Relaxed structures from a DFT study of interstitial N at the coincidence interface of C54 TiSi2(001) with N-terminated TiN(111)

They can include metastable forms and reference structures, such as a clean host or a free molecule. Learned potentials proposed many of the starting structures, and made any amorphous part.

A slab (N77Si80Ti97), relaxed in r2SCAN with the first 59 atoms held:
254
Lattice="11.873 4.1324 0 2.3153 12.3972 0 0 0 33.91" pbc="T T F"
Ti 6.746 12.921 12.448
Ti 1.578 0.713 12.522
Ti 6.043 2.951 12.542
Ti 7.681 5.336 12.515
Ti 4.798 5.538 12.549
Ti 12.162 7.48 12.549
Ti 9.275 7.725 12.517
Ti 6.421 7.929 12.505
Ti 3.5 8.15 12.505
Ti 7.993 10.312 12.549
Ti 5.175 10.5 12.481
Ti 3.167 3.127 12.57
Ti 10.599 5.1 12.567
Ti 1.856 5.755 12.616
Ti 10.864 10.109 12.579
Ti 2.295 10.737 12.608
Ti 12.488 12.507 12.615
Ti 9.603 12.75 12.583
Ti 11.27 15.127 12.567
N 4.554 2.164 13.589
N 1.678 2.338 13.645
N 10.671 6.753 13.614
N 7.794 7.007 13.595
N 2.052 7.411 13.627
N 6.182 4.607 13.705
N 6.521 9.55 13.667
N 10.901 11.841 13.749
N 5.36 12.186 13.702
N 9.073 4.479 13.825
N 9.327 9.389 13.814
N 3.772 9.729 13.78
N 8.017 12.063 13.768
N 2.46 12.357 13.805
N 9.78 14.42 13.758
N 12.162 9.112 13.855
N 12.675 14.261 13.866
N 3.288 4.793 14.218
N 4.884 7.175 14.187
Si 6.691 12.444 15.05
Si 4.202 8.616 15.145
Ti 4.228 11.303 15.128
Ti 9.151 11.1 15.164
Ti 4.386 2.995 15.349
Si 9.044 5.598 15.298
Si 4.327 5.831 15.348
Ti 6.818 7.095 15.321
Ti 11.35 15.359 15.311
Si 1.913 1.937 15.376
Si 6.701 4.378 15.406
Ti 11.506 7.205 15.37
Si 9.211 8.439 15.38
Si 6.61 9.917 15.395
Si 11.436 12.152 15.444
Si 13.279 13.705 15.445
Si 9.079 14.273 15.39
Si 11.72 4.642 15.452
Ti 1.909 7.104 15.523
Si 11.635 9.757 15.483
Si 2.072 4.324 15.581
N 0.057 0.026 6.519
N 4.558 2.206 6.512
N 1.672 2.425 6.52
N 9.057 4.37 6.523
N 6.173 4.59 6.523
N 3.288 4.813 6.53
N 10.67 6.77 6.522
N 7.788 6.981 6.512
N 4.9 7.196 6.518
N 2.019 7.417 6.542
N 12.283 9.168 6.538
N 9.409 9.379 6.518
N 6.522 9.592 6.503
N 3.632 9.807 6.517
N 11.026 11.769 6.539
N 8.145 11.99 6.509
N 5.254 12.208 6.5
N 12.634 14.158 6.536
N 9.763 14.379 6.526
Ti 3.053 1.476 7.331
Ti 12.047 5.822 7.35
Ti 9.166 6.039 7.343
Ti 6.284 6.261 7.342
Ti 7.902 8.651 7.332
Ti 5.017 8.867 7.333
Ti 9.516 11.044 7.348
Ti 6.636 11.263 7.318
Ti 3.754 11.476 7.332
Ti 8.251 13.658 7.337
Ti 7.55 3.65 7.351
Ti 4.666 3.869 7.351
Ti 1.787 4.086 7.361
Ti 3.4 6.478 7.363
Ti 10.783 8.431 7.354
Ti 2.137 9.083 7.37
Ti 12.395 10.826 7.383
Ti 11.133 13.433 7.368
Ti 12.748 15.825 7.355
N 1.56 0.751 8.874
N 6.064 2.924 8.876
N 3.171 3.152 8.881
N 10.56 5.099 8.886
N 7.687 5.311 8.88
N 4.786 5.532 8.894
N 1.904 5.752 8.906
N 12.167 7.501 8.886
N 9.288 7.712 8.881
N 6.401 7.917 8.867
N 3.519 8.138 8.885
N 10.9 10.106 8.911
N 8.028 10.32 8.868
N 5.136 10.54 8.857
N 2.256 10.748 8.889
N 12.513 12.495 8.912
N 9.646 12.714 8.892
N 6.759 12.938 8.865
N 11.265 15.103 8.9
Ti 4.561 2.233 10.019
Ti 1.671 2.424 10.043
Ti 9.066 4.371 10.034
Ti 10.677 6.762 10.038
Ti 7.778 6.968 10.024
Ti 4.897 7.192 10.023
Ti 9.405 9.376 10.03
Ti 6.518 9.589 10.017
Ti 3.638 9.8 10.036
Ti 8.145 11.988 10.008
Ti 5.249 12.2 9.986
Ti 9.763 14.391 10.037
Ti 6.174 4.596 10.071
Ti 3.294 4.815 10.069
Ti 2.022 7.401 10.095
Ti 12.289 9.165 10.065
Ti 11.026 11.773 10.091
Ti 2.378 12.409 10.06
Ti 12.65 14.153 10.068
N 6.644 11.252 11.228
N 3.059 1.486 11.259
N 7.57 3.651 11.299
N 4.665 3.881 11.309
N 1.794 4.089 11.32
N 12.067 5.813 11.29
N 9.186 6.041 11.294
N 6.272 6.252 11.291
N 3.397 6.466 11.327
N 10.784 8.45 11.298
N 7.893 8.651 11.267
N 5.026 8.847 11.256
N 2.135 9.081 11.327
N 9.498 11.059 11.322
N 3.772 11.46 11.295
N 11.13 13.45 11.332
N 8.259 13.67 11.264
N 12.772 15.82 11.328
N 12.388 10.828 11.353
Ti 10.283 5.037 17.444
Ti 3.1 9.14 17.362
Ti 7.897 9.165 17.447
Si 3.077 11.861 17.439
Si 7.86 11.897 17.429
Ti 5.546 13.332 17.414
Ti 5.525 5.074 17.508
Si 3.231 6.409 17.532
Si 5.502 7.807 17.48
Si 10.284 10.534 17.531
Si 5.53 10.667 17.475
Ti 10.238 13.294 17.461
Si 12.644 14.764 17.506
Si 0.863 2.344 17.603
Si 5.584 2.34 17.596
Si 3.187 3.642 17.591
Si 7.848 3.643 17.559
Si 7.986 6.45 17.555
Si 10.258 7.75 17.559
Ti 12.714 9.171 17.659
Si 12.576 11.844 17.694
Si 3.213 10.552 19.527
Ti 0.834 0.842 19.621
Si 10.189 3.675 19.614
Si 10.332 6.417 19.62
Si 3.17 7.775 19.603
Si 7.877 7.779 19.633
Ti 5.541 9.185 19.603
Si 7.911 10.59 19.63
Si 5.489 11.906 19.645
Si 3.208 2.277 19.737
Si 0.826 3.58 19.737
Si 5.458 3.64 19.715
Ti 3.179 5.052 19.664
Ti 7.886 5.053 19.719
Si 5.539 6.505 19.684
Ti 10.302 9.163 19.664
Si 10.231 11.892 19.656
Ti 7.861 13.29 19.664
Ti 12.609 13.358 19.665
Si 10.224 14.719 19.692
Si 12.745 10.586 19.779
Si 11.396 5.495 21.649
Si 2.162 8.694 21.609
Si 11.576 8.58 21.721
Si 4.325 9.949 21.68
Ti 13.78 15.343 21.668
Si 9.131 4.353 21.836
Si 6.64 5.822 21.847
Ti 9.12 7.106 21.76
Si 6.81 8.533 21.783
Si 9.079 9.838 21.769
Si 4.283 12.483 21.835
Si 9.074 12.587 21.802
Si 6.579 13.769 21.813
Ti 6.672 3.009 21.926
Si 4.354 4.605 21.869
Si 2.019 5.489 21.867
Ti 6.696 11.175 21.923
Ti 11.502 11.26 21.872
Si 11.374 14.033 21.856
Ti 1.947 2.874 21.985
Ti 4.318 7.222 21.975
Si 1.853 7.302 23.435
Si 4.147 2.977 23.545
Si 11.376 6.917 23.518
Si 5.187 9.325 23.841
Si 2.691 12.407 23.784
Si 6.824 4.672 23.911
Si 9.06 5.737 23.892
Si 9.341 8.554 23.862
Si 11.857 9.725 23.928
Si 1.979 9.996 23.863
Ti 9.513 11.152 23.918
Si 9.246 13.741 23.874
Si 11.613 12.815 24.02
Ti 6.891 7.287 24.079
Ti 5.487 12.977 24.095
Ti 11.321 15.437 24.132
Ti 2.853 5.148 24.33
Si 7.399 9.938 24.461
Si 1.818 2.804 24.704
Ti 3.408 7.978 25.268
Ti 5.807 2.988 25.411
Si 5.252 5.672 25.497
Si 3.683 10.499 25.517
Si 7.691 12.836 25.568
Ti 10.691 5.149 25.724
Ti 11.392 8.084 25.8
Si 1.351 0.56 25.893
Si 8.825 7.503 25.9
Ti 10.24 12.845 26.109
N 9.488 3.675 26.202
Ti 7.924 5.21 26.154
Ti 12.801 14.338 26.156
Si 10.854 10.414 26.312
Si 12.786 11.844 26.293
Si 8.46 10.819 26.52
Si 8.026 2.795 26.795
Si 10.092 6.714 27.584

A slab (N77Si80Ti97), relaxed in r2SCAN with the first 59 atoms held:
254
Lattice="11.873 4.1324 0 2.3153 12.3972 0 0 0 33.91" pbc="T T F"
Ti 6.746 12.921 12.448
Ti 1.578 0.713 12.522
Ti 6.043 2.951 12.542
Ti 7.681 5.336 12.515
Ti 4.798 5.538 12.549
Ti 12.162 7.48 12.549
Ti 9.275 7.725 12.517
Ti 6.421 7.929 12.505
Ti 3.5 8.15 12.505
Ti 7.993 10.312 12.549
Ti 5.175 10.5 12.481
Ti 3.167 3.127 12.57
Ti 10.599 5.1 12.567
Ti 1.856 5.755 12.616
Ti 10.864 10.109 12.579
Ti 2.295 10.737 12.608
Ti 12.488 12.507 12.615
Ti 9.603 12.75 12.583
Ti 11.27 15.127 12.567
N 4.554 2.164 13.589
N 1.678 2.338 13.645
N 10.671 6.753 13.614
N 7.794 7.007 13.595
N 2.052 7.411 13.627
N 6.182 4.607 13.705
N 6.521 9.55 13.667
N 10.901 11.841 13.749
N 5.36 12.186 13.702
N 9.073 4.479 13.825
N 9.327 9.389 13.814
N 3.772 9.729 13.78
N 8.017 12.063 13.768
N 2.46 12.357 13.805
N 9.78 14.42 13.758
N 12.162 9.112 13.855
N 12.675 14.261 13.866
N 3.288 4.793 14.218
N 4.884 7.175 14.187
Si 6.691 12.444 15.05
Si 4.202 8.616 15.145
Ti 4.228 11.303 15.128
Ti 9.151 11.1 15.164
Ti 4.386 2.995 15.349
Si 9.044 5.598 15.298
Si 4.327 5.831 15.348
Ti 6.818 7.095 15.321
Ti 11.35 15.359 15.311
Si 1.913 1.937 15.376
Si 6.701 4.378 15.406
Ti 11.506 7.205 15.37
Si 9.211 8.439 15.38
Si 6.61 9.917 15.395
Si 11.436 12.152 15.444
Si 13.279 13.705 15.445
Si 9.079 14.273 15.39
Si 11.72 4.642 15.452
Ti 1.909 7.104 15.523
Si 11.635 9.757 15.483
Si 2.072 4.324 15.581
N 0.057 0.026 6.52
N 4.558 2.206 6.512
N 1.672 2.425 6.52
N 9.057 4.37 6.523
N 6.173 4.591 6.523
N 3.288 4.813 6.53
N 10.67 6.77 6.522
N 7.788 6.981 6.512
N 4.9 7.196 6.518
N 2.019 7.417 6.542
N 12.283 9.168 6.538
N 9.409 9.379 6.518
N 6.522 9.592 6.503
N 3.632 9.807 6.517
N 11.026 11.769 6.539
N 8.145 11.99 6.509
N 5.254 12.208 6.5
N 12.634 14.158 6.536
N 9.763 14.379 6.526
Ti 3.053 1.476 7.331
Ti 12.047 5.822 7.35
Ti 9.166 6.039 7.343
Ti 6.284 6.261 7.342
Ti 7.902 8.651 7.332
Ti 5.017 8.867 7.333
Ti 9.516 11.044 7.348
Ti 6.636 11.263 7.318
Ti 3.754 11.476 7.332
Ti 8.251 13.658 7.337
Ti 7.55 3.651 7.351
Ti 4.666 3.869 7.351
Ti 1.787 4.086 7.361
Ti 3.4 6.478 7.363
Ti 10.783 8.431 7.354
Ti 2.137 9.083 7.37
Ti 12.395 10.827 7.383
Ti 11.133 13.433 7.368
Ti 12.748 15.825 7.356
N 1.559 0.751 8.874
N 6.064 2.924 8.876
N 3.172 3.153 8.881
N 10.56 5.099 8.887
N 7.686 5.311 8.88
N 4.786 5.532 8.894
N 1.904 5.752 8.906
N 12.167 7.501 8.886
N 9.288 7.712 8.881
N 6.401 7.917 8.867
N 3.519 8.138 8.885
N 10.9 10.107 8.91
N 8.028 10.32 8.868
N 5.136 10.54 8.857
N 2.256 10.748 8.89
N 12.513 12.495 8.912
N 9.646 12.714 8.892
N 6.759 12.938 8.865
N 11.266 15.103 8.901
Ti 4.561 2.233 10.02
Ti 1.672 2.425 10.043
Ti 9.066 4.371 10.035
Ti 10.676 6.762 10.037
Ti 7.778 6.968 10.024
Ti 4.897 7.191 10.023
Ti 9.405 9.376 10.03
Ti 6.518 9.589 10.017
Ti 3.638 9.8 10.036
Ti 8.145 11.988 10.008
Ti 5.249 12.2 9.986
Ti 9.763 14.391 10.037
Ti 6.174 4.596 10.07
Ti 3.294 4.816 10.069
Ti 2.022 7.402 10.095
Ti 12.289 9.165 10.065
Ti 11.026 11.773 10.091
Ti 2.378 12.409 10.06
Ti 12.65 14.152 10.068
N 6.644 11.252 11.228
N 3.058 1.486 11.259
N 7.57 3.651 11.299
N 4.665 3.881 11.309
N 1.793 4.09 11.321
N 12.067 5.813 11.29
N 9.186 6.041 11.294
N 6.272 6.252 11.291
N 3.397 6.466 11.327
N 10.784 8.451 11.298
N 7.893 8.651 11.267
N 5.026 8.847 11.256
N 2.135 9.081 11.327
N 9.499 11.059 11.323
N 3.772 11.46 11.295
N 11.129 13.45 11.332
N 8.259 13.67 11.264
N 12.772 15.82 11.328
N 12.388 10.828 11.353
Ti 3.097 9.142 17.374
Ti 7.9 9.152 17.428
Si 3.058 11.845 17.445
Si 7.864 11.905 17.403
Ti 5.545 13.339 17.393
Ti 10.285 5.035 17.457
Ti 5.527 5.076 17.513
Si 3.235 6.413 17.537
Si 5.499 7.811 17.506
Si 10.285 10.532 17.51
Si 5.513 10.645 17.459
Ti 10.243 13.299 17.454
Si 12.647 14.768 17.52
Si 5.585 2.345 17.597
Si 0.864 2.352 17.591
Si 3.188 3.65 17.588
Si 7.851 3.644 17.566
Si 7.986 6.448 17.56
Si 10.255 7.732 17.559
Ti 12.715 9.176 17.662
Si 12.585 11.853 17.693
Si 7.964 10.562 19.54
Ti 0.794 0.859 19.602
Si 10.182 3.674 19.644
Si 10.333 6.423 19.648
Si 3.184 7.773 19.619
Si 7.886 7.781 19.635
Ti 5.538 9.216 19.635
Ti 10.322 9.167 19.632
Si 3.206 10.551 19.582
Si 5.465 11.928 19.565
Si 10.264 11.897 19.637
Ti 7.844 13.284 19.65
Si 3.211 2.286 19.734
Si 0.827 3.57 19.733
Si 5.446 3.635 19.728
Ti 3.189 5.047 19.671
Ti 7.88 5.057 19.723
Si 5.548 6.511 19.687
Ti 12.621 13.354 19.672
Si 10.226 14.715 19.694
Si 12.757 10.602 19.776
Si 2.179 8.695 21.623
Si 11.406 5.501 21.704
Si 11.562 8.619 21.7
Si 9.119 9.828 21.74
Ti 6.793 11.213 21.656
Si 4.276 12.549 21.684
Ti 13.77 15.358 21.721
Si 2.004 5.442 21.834
Ti 9.116 7.097 21.793
Si 6.816 8.567 21.782
Si 4.377 9.979 21.846
Si 9.088 12.593 21.758
Si 6.515 13.738 21.841
Si 11.389 14 21.848
Ti 6.665 3.019 21.919
Si 9.095 4.396 21.867
Si 4.368 4.605 21.921
Si 6.634 5.835 21.851
Ti 11.484 11.256 21.879
Ti 1.938 2.858 22.014
Ti 4.333 7.244 21.955
Si 1.79 7.19 23.39
Si 11.285 7.067 23.467
Si 4.306 2.883 23.577
Si 1.884 9.854 23.823
Si 9.217 13.742 23.827
Si 6.844 4.697 23.899
Si 9.181 8.57 23.887
Si 7.087 9.933 23.892
Ti 9.366 11.192 23.897
Ti 5.242 11.992 23.912
Si 9.085 5.708 24.022
Ti 6.871 7.298 24.014
Si 11.71 9.758 23.952
Ti 11.336 15.386 24.03
Si 13.834 16.405 24.022
Si 4.847 9.09 24.096
Si 11.556 12.765 24.118
Ti 2.864 4.967 24.313
Si 1.473 2.763 24.715
Si 7.426 12.874 25.389
Ti 5.992 3.029 25.505
Ti 2.986 7.802 25.476
Si 3.545 10.406 25.591
Si 5.28 5.554 25.698
N 3.62 6.03 25.747
Si 1.13 0.483 25.783
Ti 11.049 8.169 25.785
Ti 10.394 4.886 26.143
Si 8.302 8.258 26.11
Ti 10.041 13.104 26.127
Ti 12.843 14.375 26.112
Ti 7.7 5.598 26.166
Si 10.688 10.554 26.342
Si 8.337 10.797 26.336
Si 12.462 12.031 26.532
Si 8.378 3.189 26.645
Si 9.603 6.87 27.43
